According to SevenNet-0 (machine-learned potential), rhombohedral Mg2HfTiO6 (space group R3, #146) (uniaxial strain ∥ [0001]: +0.75%) has an energy relative to the unstrained cell of 0.385 meV/atom and a uniaxial stress, positive in tension of 1.492 GPa.
According to SevenNet-0 (machine-learned potential), monoclinic Sc2ZrPdPt2 (space group C2/c, #15) (ε_biax = +1% in the (001) plane) has an energy relative to the unstrained cell of 1.724 meV/atom and a mean in-plane stress, positive in tension of 1.413 GPa.
According to DFT-r2SCAN, monoclinic LiO (space group C2/m, #12) (ε = -3.6% along [010], all other strain components zero) has an energy relative to the unstrained cell of 6.261 meV/atom and a uniaxial stress, positive in tension of -5.169 GPa.
According to BEEF-vdW, monoclinic CuAg2C3N3S3 (space group Cm, #8) (ε_biax = +1.2% in the (001) plane) has an energy relative to the unstrained cell of 0.484 meV/atom and a mean in-plane stress, positive in tension of 0.392 GPa.
At the PET-OMat-S (machine-learned potential) level, MgHfN2 (space group I41/amd) (+3.6% uniaxial strain along [100], other dimensions held) shows an energy relative to the unstrained cell of 16.71 meV/atom and a uniaxial stress, positive in tension of 12.20 GPa.
At the DFT-r2SCAN level, tetragonal Ge2Si (space group I-4m2, #119) ([001], [110] shear strain component = +4.5%) shows an energy relative to the unstrained cell of 10.13 meV/atom and a shear stress of 3.313 GPa.
At the vdW-DF3-opt1 level, cubic ZnS (uniaxial strain ∥ [001]: -1%) shows an energy relative to the unstrained cell of 0.424 meV/atom and a uniaxial stress, positive in tension of -0.553 GPa.
At the PET-OMat-S (machine-learned potential) level, trigonal B3As2Sb (space group P3m1, #156) (ε_biax = -0.75% in the (10-10) plane) shows an energy relative to the unstrained cell of 1.525 meV/atom and a mean in-plane stress, positive in tension of -2.155 GPa.